glassy Ga2O3, Ga atom (bonded to 5 O at 1.85 to 2.02 Å), defect-free, quenched sample 3
functional: r²SCAN with semicore states
remark: such values missed their lab check; a learned potential made the glass
⁷¹Ga QCC (C_Q): -21.2 MHz

a-In–Ga–Zn–O with cation ratio In:Ga:Zn = 1:3:2, Ga atom (bonded to 4 O; 3.67 Å from the defect) at an O vacancy (charge 0; the missing O was bonded to 3 Ga; nearest metals Ga at 1.4 Å, Ga at 1.6 Å, Ga at 3.3 Å, Zn at 3.3 Å and Zn at 3.3 Å)
functional: LAK on r²SCAN geometries
remark: such values missed their lab check; a learned potential made the glass; the sign means little, as η is near 1
⁷¹Ga QCC (C_Q): 7.6 MHz

a-InGaZnO4 (cooling rate 270 K/ps), Ga atom (bonded to 4 O; 2.38 Å from the defect) at interstitial H (charge +1; as a hydroxyl; nearest metals Ga at 2.4 Å, Zn at 2.4 Å, Zn at 2.6 Å, Zn at 2.9 Å and Zn at 3.2 Å)
functional: r2SCAN
remark: such values missed their lab check; a learned potential made the glass
⁷¹Ga QCC (C_Q): 33.6 MHz
electric-field-gradient (EFG) asymmetry η: 0.47

a-In–Ga–Zn–O with cation ratio In:Ga:Zn = 3:1:2, Ga atom (bonded to 5 O at 1.83 to 2.17 Å), defect-free, quenched sample 4
functional: HSE06 on r²SCAN geometries
remark: such values missed their lab check; a learned potential made the glass
⁷¹Ga QCC (C_Q): -22.1 MHz

a-In–Ga–Zn–O with cation ratio In:Ga:Zn = 1:3:6, Ga atom (bonded to 4 O at 1.79 to 1.89 Å), defect-free, quenched sample 1
functional: r2SCAN
remark: such values missed their lab check; a learned potential made the glass
⁷¹Ga QCC (C_Q): 16.2 MHz
electric-field-gradient (EFG) asymmetry η: 0.79

amorphous indium gallium oxide with an atomic In:Ga ratio of 1:1, Ga atom (bonded to 5 O at 1.85 to 2.01 Å), defect-free, quenched sample 2
functional: r2SCAN
remark: such values missed their lab check; a learned potential made the glass
⁷¹Ga QCC (C_Q): -16.1 MHz
electric-field-gradient (EFG) asymmetry η: 0.79

amorphous indium gallium oxide with an atomic In:Ga ratio of 1:2, Ga atom (bonded to 5 O at 1.85 to 2.16 Å), defect-free, quenched sample 1
functional: HSE06 on r²SCAN geometries
remark: such values missed their lab check; a learned potential made the glass; the sign means little, as η is near 1
⁷¹Ga QCC (C_Q): -15.3 MHz

amorphous gallium zinc oxide with an atomic Ga:Zn ratio of 5:1, Ga atom (bonded to 4 O; to 5 O without the defect; 3.69 Å from the defect) at an O vacancy holding one H (charge -1; as H on metal; the missing O was bonded to 2 Ga and 2 Zn; nearest metals Ga at 1.4 Å, Ga at 1.7 Å, Ga at 2.1 Å, Ga at 3.0 Å and Ga at 3.6 Å)
functional: HSE06 on r²SCAN geometries
remark: such values missed their lab check; a learned potential made the glass; metals trap two of the electrons, and in HSE06 such forms are almost never as stable as charge +1
⁷¹Ga QCC (C_Q): -19.1 MHz

a-In–Ga–Zn–O with cation ratio In:Ga:Zn = 1:2:1, Ga atom (bonded to 4 O; 3.64 Å from the defect) at interstitial H (charge +1; as a hydroxyl; nearest metals In at 2.7 Å, Ga at 2.9 Å, In at 2.9 Å, Ga at 3.2 Å and Ga at 3.3 Å)
functional: LAK on r²SCAN geometries
remark: such values missed their lab check; a learned potential made the glass; includes a lasting rearrangement of the glass
⁷¹Ga QCC (C_Q): -20.5 MHz

a-In–Ga–Zn–O with cation ratio In:Ga:Zn = 4:2:3, Ga atom (bonded to 5 O; 3.66 Å from the defect) at an O vacancy (charge +2; the missing O was bonded to 3 In; nearest metals In at 2.3 Å, In at 2.4 Å, In at 2.7 Å, Ga at 3.0 Å and Zn at 3.1 Å)
functional: HSE06 on r²SCAN geometries
remark: such values missed their lab check; a learned potential made the glass; includes a lasting rearrangement of the glass
⁷¹Ga QCC (C_Q): 7.4 MHz

amorphous In-Ga-Zn oxide (In:Ga:Zn = 1:1:2), Ga atom (neighbours O at 1.79, 1.84, 1.92 and 1.95 Å; nearest metal Zn at 2.73 Å; 2.45 Å from the defect) at interstitial H (charge +1; as a hydroxyl; nearest metals Ga at 2.5 Å, Zn at 2.6 Å, Zn at 2.6 Å, Ga at 2.7 Å and In at 2.7 Å)
functional: HSE06 on r²SCAN geometries
remark: such values missed their lab check; a learned potential made the glass
⁷¹Ga QCC (C_Q): -28.9 MHz
electric-field-gradient (EFG) asymmetry η: 0.77